DFT results

We ran PET-OMat-S (machine-learned potential) on cubic LuCo [Pm3̄m] (remark: without LO-TO splitting) and found that its top zone-centre optical mode is 159 cm⁻¹.
When cubic Ba₂SrRhSe₆ [Fm3̄m] is calculated with PET-OMat-S (machine-learned potential) (remark: without LO-TO splitting), the top zone-centre optical mode is 235 cm⁻¹.
We ran PET-OMAD-S (machine-learned potential) on monoclinic ordered WGe₀.₅Sn₁.₅ [Cm] (remark: without LO-TO splitting) and found that its top zone-centre optical mode is 233 cm⁻¹.
When C28H22O2S4 [P21/c] (at 1 GPa) is calculated with rVV10 (remark: without LO-TO splitting), the top zone-centre optical mode is 3167 cm⁻¹.
We ran DFT-PBEsol on trigonal GeSi₅ [P3̄m1] (remark: without LO-TO splitting) and found that its top zone-centre optical mode is 503 cm⁻¹.
We ran PET-OMat-S (machine-learned potential) on tetragonal Mn₈Ru₃Pd [P4/mmm] (remark: without LO-TO splitting) and found that its top zone-centre optical mode is 269 cm⁻¹.
We ran DFT-r2SCAN on cubic VCo₂Pb [Fm3̄m] (remark: without LO-TO splitting) and found that its top zone-centre optical mode is 201 cm⁻¹.
When B2 W₀.₅Mo₀.₅ (+2% biaxial strain in (001), no Poisson relaxation) is calculated with DFT-PBEsol (remark: without LO-TO splitting), the top zone-centre optical mode is 173 cm⁻¹.
We ran PET-MAD-S 1.6 (machine-learned potential) on trigonal Pb₃SSe₂ [P3̄m1] ((0001)-plane biaxial strain: -0.75%) (remark: without LO-TO splitting) and found that its top zone-centre optical mode is 198 cm⁻¹.
When Mg2Zr2PdPtIn2 [P-4m2] is calculated with SevenNet-l3i5 (machine-learned potential) (remark: without LO-TO splitting), the top zone-centre optical mode is 230 cm⁻¹.
When monoclinic SnGeSi₄N₈ [Pm] is calculated with PET-MAD-S 1.6+D3(BJ) (machine-learned potential) (remark: without LO-TO splitting), the top zone-centre optical mode is 1080 cm⁻¹.
We ran MACE-MPA-0 (machine-learned potential) on tetragonal ScPt₅As [P4/mmm] (remark: without LO-TO splitting) and found that its top zone-centre optical mode is 243 cm⁻¹.
We ran CHGNet 0.3.0 (machine-learned potential) on monoclinic Sr₂RuZnO₆ [C2/m] (remark: without LO-TO splitting) and found that its top zone-centre optical mode is 662 cm⁻¹.
When hexagonal ZrNi₂Cd₃ [P6/mmm] is calculated with PET-OMat-S (machine-learned potential) (remark: without LO-TO splitting), the top zone-centre optical mode is 287 cm⁻¹.
We ran DFT-PBEsol on tetragonal YPt₃Ge [P4mm] (remark: without LO-TO splitting) and found that its top zone-centre optical mode is 303 cm⁻¹.
We ran EAM (force field) on B2 TaMo (remark: without LO-TO splitting) and found that its top zone-centre optical mode is 174 cm⁻¹.
We ran PET-OMat-S (machine-learned potential) on rhombohedral Zr₅Al₂B₃ [R3̄m] (remark: without LO-TO splitting) and found that its top zone-centre optical mode is 554 cm⁻¹.
When orthorhombic MnGaB [Cmmm] is calculated with DFT-PBEsol (remark: without LO-TO splitting), the top zone-centre optical mode is 969 cm⁻¹.
When cubic Y₃Tl [Pm3̄m] (+1.5% biaxial strain in (111), no Poisson relaxation) is calculated with DFT-r2SCAN (remark: without LO-TO splitting), the top zone-centre optical mode is 164 cm⁻¹.
When cubic Ir₇Sn [Fm3̄m] is calculated with DFT-HSE06 (remark: without LO-TO splitting), the top zone-centre optical mode is 227 cm⁻¹.
We ran MACE-MPA-0 (machine-learned potential) on Sr2CaB6O12 [R-3] (remark: without LO-TO splitting) and found that its top zone-centre optical mode is 1486 cm⁻¹.
We ran SevenNet-l3i5 (machine-learned potential) on tetragonal Ti₄NbMoNi₂ [P4/mmm] (remark: without LO-TO splitting) and found that its top zone-centre optical mode is 220 cm⁻¹.
We ran SevenNet-0 (machine-learned potential) on Pt5Ni3 [R-3m] (remark: without LO-TO splitting) and found that its top zone-centre optical mode is 219 cm⁻¹.
When tetragonal Hf₂WPt [P4/mmm] is calculated with PET-OMAD-S (machine-learned potential) (remark: without LO-TO splitting), the top zone-centre optical mode is 171 cm⁻¹.
When NbNi6Ge6 [P6/mmm] is calculated with MACE-MPA-0 (machine-learned potential) (remark: without LO-TO splitting), the top zone-centre optical mode is 333 cm⁻¹.
We ran PET-OMat-S (machine-learned potential) on tetragonal Sr₂Pt₃ZnSb₄ [P4̄m2] (remark: without LO-TO splitting) and found that its top zone-centre optical mode is 170 cm⁻¹.
When trigonal plutonium(III) oxysulfide (Pu₂O₂S) [P3̄m1] (uniaxial strain ∥ [0001]: +2.4%, transverse dimensions constant) is calculated with optPBE-vdW (remark: without LO-TO splitting), the top zone-centre optical mode is 377 cm⁻¹.
We ran SevenNet-0+D3(BJ) (machine-learned potential) on trigonal ordered Mg₀.₂Hg₀.₈S [P3m1] (ordered P3m1 structure with 20% unlike-atom pairs) (remark: without LO-TO splitting) and found that its top zone-centre optical mode is 334 cm⁻¹.
When monoclinic HfNb₂CrC₄ [C2/m] is calculated with DFT-PBEsol (remark: without LO-TO splitting), the top zone-centre optical mode is 724 cm⁻¹.
When hexagonal MoPd₃ [P6₃/mmc] is calculated with DFT-PBEsol (remark: without LO-TO splitting), the top zone-centre optical mode is 236 cm⁻¹.
We ran PET-OMat-S (machine-learned potential) on rhombohedral NbMo₂Ni [R3̄m] (remark: without LO-TO splitting) and found that its top zone-centre optical mode is 235 cm⁻¹.
When rhombohedral MgCd₃S₂Se₂ [R3m] is calculated with SevenNet-l3i5 (machine-learned potential) (remark: without LO-TO splitting), the top zone-centre optical mode is 293 cm⁻¹.